Calculated properties

[DD-PBE0 on HSE06 geometries] elemental silicon (Si), niobium interstitial, charge +2, spin 3/2, about Td symmetry (remark: sensitive to the k-mesh): total net spin on niobium atoms = 1.02 electrons, total net spin on silicon atoms = 1.98 electrons